DFT results

optB88-vdW run on (110)-oriented Ti2TaMn surface in P4/mmm, slab thickness = 4.2 Å (remark: doubtful: it includes the strain energy of another functional's geometry) finished: surface energy = 2.20 J/m²
DFT-LDA run on Ba4SSe3 in R-3m, V_Ba (q = 0) (next to 3 S and 3 Se), supercell of 32 atoms (remark: doubtful: the moment doesn't fit the electron count, so bands are partly filled on this k-mesh) finished: net spin moment of the cell = 1.455 μB, largest spin moment on one atom = 0.215 μB
PET-MAD-S 1.6 (machine-learned potential) run on Hf3NbAl2 in P-3m1 finished: lowest optical phonon at the zone centre (negative if imaginary) = 41.27 cm⁻¹
r2SCAN meta-GGA run on ZrCu3 in P63/mmc, (10-10) surface, 9.7 Å film finished: surface energy = 1.53 J/m²
PET-OMat-S (machine-learned potential) run on Co2Ni3Cu2 in Cm finished: volume = 11.1 Å³ per atom
BEEF-vdW run on Li2MnSnSe4 in I-4, Cr_Mn, 1 out of 4 (remark: doubtful) finished: calculated widest gap near the Fermi level = 0.403 eV [measured: undoped Li2MnSnSe4 (orthorhombic): band gap 2.03 eV]
r2SCAN meta-GGA run on ZrTi3C2S2 in P3m1 finished: density of states within about 0.2 eV of the Fermi level = 0.253 states/eV per atom, shear modulus (Hill average) = 134.5 GPa, Young's modulus (Hill average) = 323.6 GPa, elastic constant C11 = 336.7 GPa, elastic constant C12 = 90.65 GPa, elastic constant C13 = 104.5 GPa
r2SCAN+SOC run on indium nitride (InN), Rh_In, 1 out of 18 finished: substitution energy = 3.57 eV
PBE0@PBE run on (11-20)-oriented MgBeSe2 surface in P3m1, slab thickness = 11.6 Å finished: calculated band gap = 4.59 eV
DFT (PBEsol) run on (010)-oriented Ti6VRh5 surface in Cmmm, slab thickness = 12.9 Å finished: density of states within about 0.2 eV of the Fermi level = 0.881 states/eV per atom
HSE06 hybrid DFT run on (10-10)-oriented NbNi2 surface in P63/mmc, slab thickness = 4.1 Å finished: density of states within about 0.2 eV of the Fermi level = 0.768 states/eV per atom
HSE06 hybrid DFT run on MgCu2SiSSe3 in Cm finished: lattice constant a = 7.930 Å, lattice constant b = 7.960 Å, lattice constant c = 6.668 Å, density = 4.371 g/cm³, mean distance to the nearest neighbour = 2.281 Å, β of the conventional cell = 126.0 °